{"compound": "Mg6NiGa2", "space_group": "P-62m", "method": "DFT (PBE)", "magnetic moment [μ_B/atom]": 0.00}
{"compound": "Ce3ThN4Te2", "space_group": "P4mm", "method": "r2SCAN meta-GGA", "magnetic moment [μ_B/atom]": 0.00}